First-principles data

KAgHfTe2Se in No. 11, Ba at the K position, at the allowed chemical potentials that minimize its formation energy
functional: r²SCAN+rVV10 with HSE06 band edges
formation energy with Fermi level in mid gap: 0.46 eV

Ba3Sn2O7 in No. 139, N at the O position, 8g site at (0, 0.5, 0.1)
functional: r²SCAN with HSE06 band edges
zero phonon line (hole capture at charge -1): 2.33 eV
relaxation energy (hole capture at charge -1): 0.87 eV
mean phonon energy (hole capture at charge -1): 47 meV
lower bound on the Huang Rhys factor (hole capture at charge -1): 18.8
classical barrier to nonradiative capture (hole capture at charge -1): 0.60 eV
emission peak if radiative (hole capture at charge -1): 1.45 eV

Ca2InRhO6(10-1) slab in No. 14, O termination above O, O and Ca2InRh
functional: DFT (r2SCAN)
outer atoms move out from slab middle (O): -0.22 Å

ReO2F3(001) slab in No. 14, O termination above O and F, from the bulk band edges
functional: r²SCAN+rVV10
electron affinity: 5.28 eV